DFT results

Ga2 In2 Se1 Te5 (P1, #1) was studied in hybrid DFT (HSE06), where its average electron effective mass equals 0.15 m_0.

Within N12, CoSb2O6 (P-31m) is found to have a magnetic moment of 0.3 μB per atom.